MACE-MPA-0 (machine-learned potential) run on AuCuAl₄ (space group I422, #97), +2% [001] uniaxial strain finished: volume = 16.5 Å³ per atom
PBEsol run on B2 TiRu (space group Pm3̄m, #221), at 10 GPa finished: density of states within about 0.2 eV of the Fermi level = 0.253 states/eV per atom, mean Fermi velocity = 7.671 10⁵ m/s, melting point = 2847 K; vs experiment: TiRu (B2, Pm-3m) at ambient pressure: melting point = 2130 °C (congruent, approximate)
HSE06@PBE run on HgCd₃S₂Se₂ (space group Pmm2, #25) finished: calculated smallest direct gap = 1.124 eV
PBE run on GaAlAs2 (space group P3m1) finished: hole mass (harmonic mean over directions) = 0.142 m_e
r2SCAN run on 33R-SiC (space group R3m, #160), +3% [112̄0] uniaxial strain (remark: doubtful: the result may have an error that comes from the set-up or the analysis) finished: electron effective mass = 0.45 electron masses; vs experiment: unstrained SiC (alpha, wurtzite, P63mc): electron mass = 0.6 m_e (300 K)
PET-OMAD-S+D3(BJ) (machine-learned potential) run on In₂PAs (space group P4̄m2, #115) finished: elastic constant C44 = 37.79 GPa, Poisson's ratio (Hill average) = 0.311, Vickers hardness (empirical estimate) = 4.200 GPa, longitudinal speed of sound in a polycrystal = 4.346 km/s, transverse speed of sound in a polycrystal = 2.278 km/s, elastic Debye temperature = 256.1 K
PBE+D3(BJ) run on TiSSe (space group P3m1, #156) finished: density = 4.542 g/cm³, mean distance to the nearest neighbour = 2.449 Å, lattice constant a = 3.418 Å, lattice constant c = 5.743 Å, mean distance from the Ti site to its 6 nearest neighbours = 2.476 Å
r2SCAN+rVV10 run on Ge₂SeTe, two-dimensional crystal, isotropic in-plane strain of +1.5% finished: ionization energy = 4.55 eV
r2SCAN run on FeCoSi₄ (space group Imma, #74) finished: volume = 12.6 Å³ per atom
PBE run on W2MoSi6 (space group Fmmm) finished: volume = 13.7 Å³ per atom
LDA run on HfZrSe₂Te₂, two-dimensional crystal, isotropic in-plane strain of +2.4% (remark: doubtful) finished: work function = 4.97 eV
r2SCAN+SOC run on NbWMo₂S₈ (space group Imm2, #44), (010)-plane biaxial strain: +0.5% finished: density of states within about 0.4 eV of the Fermi level = 0.207 states/eV per atom
PET-OMAD-S (machine-learned potential) run on Y2GeO5 (space group C2/c), +1.6% biaxial strain in the (001) plane finished: energy relative to the unstrained cell = 4.395 meV/atom, mean in-plane stress, positive in tension = 3.096 GPa
r2SCAN run on Ti2CoNiSi2 (space group P21/m) (remark: doubtful: the average over energy may be far from the value at the Fermi level itself, and can even change the other way) finished: density of states within about 0.4 eV of the Fermi level = 0.651 states/eV per atom
PBEsol run on Hf₃ZrO₈ (space group P4̄2m, #111) finished: lowest optical phonon at the zone centre (negative if imaginary) = 79.67 cm⁻¹, mean electronic relative permittivity = 5.284, long-wavelength refractive index (mean over directions) = 2.299, birefringence (extraordinary less ordinary index) = -0.115
PBE run on LiScAs₂O₇ (space group C2, #5) finished: calculated band gap = 3.59 eV